First-principles data

According to PBE, ordered NiGe$_{0.5}$Si$_{0.5}$ (space group P2$_{1}$/m) has a unit cell dimension a of 5.296 angstrom, a cell parameter along the b axis of 3.401 angstrom, a lattice parameter c of 5.770 angstrom, a density of 6.970 g/cc, an average nearest-neighbor distance of 2.317 angstrom and an angle between the a and c axes of the conventional cell of 90.08 °.
According to SevenNet-0 (machine-learned potential), SnSi$_{5}$C$_{3}$Ge$_{3}$ (space group Cm) has a bulk modulus B$_{0}$ of 99 GPa.
According to PBEsol, CuMgSe$_{2}$ (space group R3m) (-1% uniaxial strain parallel to [0001]) has a unit cell dimension a of 3.999 angstrom, a lattice parameter c of 19.72 angstrom, a density of 4.483 g/cc, an average nearest-neighbor distance of 2.418 angstrom, a shortest Cu–neighbor distance in the first coordination shell of 2.384 angstrom and a d$_{max}$ from Cu to its first coordination shell of 2.393 angstrom.
According to PBEsol, ordered K$_{0.5}$Li$_{0.5}$Te (space group P6$_{3}$/mmc) (remark: doubtful: the cell is unstable against strain in DFT) has a second-order elastic constant C$_{11}$ of 22.41 GPa, a second-order elastic constant C$_{12}$ of 16.16 GPa, a second-order elastic constant C$_{13}$ of 13.50 GPa, a second-order elastic constant C$_{33}$ of 28.44 GPa and a second-order elastic constant C$_{44}$ of -47.69 GPa.
According to rigid-ion Morse (force field), Mg$_{4}$GeSiO$_{8}$ (space group P3m1) (+0.8% uniaxial strain parallel to [0001]) has an elastic strain energy of 0.602 meV atom⁻¹ and a uniaxial stress (tension positive) of 2.193 GPa.
At the PBE level, a sheet of SnGeSe2 (+1% uniaxial strain along a shortest lattice vector) (remark: without LO-TO splitting) shows a maximum zone-center phonon frequency (no LO-TO splitting) of 219 cm-1.
According to r2SCAN, simple cubic Ge has a theoretical band gap of 0.0 eV.
At the PBEsol level, InAlO3 (space group R32) (-1.5% biaxial strain in the (0001) plane) shows a mean atomic volume of 10 Å³/atom.